Simulation summary

PuNiSr₂O₆ (P2₁/c, no. 14) by r²SCAN+U -> sizes of spin moments (with spin-orbit coupling, Ni) 1.61 μB, sizes of spin moments (with spin-orbit coupling, Pu) 2.15 μB, net spin moment (with spin-orbit coupling) 3.90 μB per formula unit
Y2ScRhAl3Si2 (Amm2) by DFT-r2SCAN -> mean Bader charge (Y) 1.58 e, mean Bader charge (Sc) 1.53 e, mean Bader charge (Rh) -3.54 e, mean Bader charge (Al) 1.23 e, mean Bader charge (Si) -2.42 e